First-principles data

Formula & Symmetry & System & Method & Result \\
\hline
molybdenum silicide Mo3Si & Fm-3m & - & r2SCAN & lowest optical phonon frequency at Γ (imaginary shown as negative) 171.6 cm-1 \\
gallium aluminum nitride Ga2AlN3 & P3m1 & +1.6% strain applied along the [0001] axis & PBEsol & lowest optical phonon frequency at Γ (imaginary shown as negative) 121.1 cm-1; direction-averaged optical dielectric constant 5.456; static refractive index n(0) averaged over directions 2.336; optical anisotropy Δn (ne − no) 0.017 \\